Calculated properties

## the reaction CH3CH2OH* → CH3CH2O* + H* on Ru(0001) precovered with 5.9 CH3 per nm², 1.02 nm² cell
rev-vdW-DF2 results
length of the breaking O-H bond in the transition state: 1.41 angstrom
transition-state imaginary-mode wavenumber with immobile slab atoms, sign dropped: 1108 1/cm
net Bader charge of the adsorbate at the transition state: -0.39 e
ZPE(TS) − ZPE(reactant state): -0.23 eV

## dissociation of adsorbed HCOOH into adsorbed HCOO and H on F-precovered Ir(211) (12.8 F atoms per nm²), in-plane cell area 1.09 nm²
rev-vdW-DF2 results
remark: the barrier may be too high, as the path starts above the reactants' lowest state; the layer rearranges into a higher form than its reference, and a lower one may exist
length of the breaking O-H bond in the transition state: 1.40 angstrom
transition-state imaginary-mode wavenumber with immobile slab atoms, sign dropped: 878 1/cm
net Bader charge of the adsorbate at the transition state: -0.11 e
ZPE(TS) − ZPE(reactant state): -0.20 eV